DFT results

When the gas-phase reaction MoCpEt(CO)3 → MoCp(CO)3 + Et is calculated with PBE0-D3(BJ), the Mo-C distance to the leaving ligand in the reactant is 2.333 Å, the total Wiberg-Mayer bond order to the leaving ligand is 0.60, the relaxed force constant of the bond that breaks is 120 N/m, the Bader charge on the leaving ligand in the reactant is -0.22 e and the electronic dissociation energy to unrelaxed fragments is 224 kJ/mol.
When the gas-phase reaction MoCp(allyl)(CO)2 → MoCp(allyl)(CO) + CO is calculated with PBE0-D3(BJ), the Mo-C distance to the leaving ligand in the reactant is 1.938 Å, the total Wiberg-Mayer bond order to the leaving ligand is 1.12, the relaxed force constant of the bond that breaks is 322 N/m, the Bader charge on the leaving ligand in the reactant is -0.34 e and the electronic dissociation energy to unrelaxed fragments is 276 kJ/mol.
We ran PBE0-D3(BJ) on the gas-phase reaction MoCpEt(CO)3 → MoCpEt(CO)2 + CO and found that its Mo-C distance to the leaving ligand in the reactant is 1.968 Å, its total Wiberg-Mayer bond order to the leaving ligand is 0.99, its relaxed force constant of the bond that breaks is 283 N/m, its Bader charge on the leaving ligand in the reactant is -0.28 e and its electronic dissociation energy to unrelaxed fragments is 233 kJ/mol.
When the gas-phase reaction Mo(C6H6)2 → Mo(C6H6) + C6H6 is calculated with PBE0-D3(BJ), the Mo-C distance to the leaving ligand in the reactant is 2.266 Å, the total Wiberg-Mayer bond order to the leaving ligand is 2.04, the Bader charge on the leaving ligand in the reactant is -0.47 e and the electronic dissociation energy to unrelaxed fragments is 386 kJ/mol.